transition-state theory with Eckart tunneling on PW6B95-D3(BJ)//ωB97X-D3(BJ) predicts that RhCp(CO)2 + HBr → RhBr(CO)2 + CpH (gas phase) (remark: the same calculation in ωB97M-V missed its lab check on rates; a lower saddle may exist) has a common logarithm of the high-pressure limiting rate coefficient in cm³ molecule⁻¹ s⁻¹ at 100 °C of -26.5, a common logarithm of the high-pressure limiting rate coefficient in cm³ molecule⁻¹ s⁻¹ at 200 °C of -23.9, a common logarithm of the high-pressure limiting rate coefficient in cm³ molecule⁻¹ s⁻¹ at 300 °C of -22.1 and a common logarithm of the high-pressure limiting rate coefficient in cm³ molecule⁻¹ s⁻¹ at 400 °C of -20.9.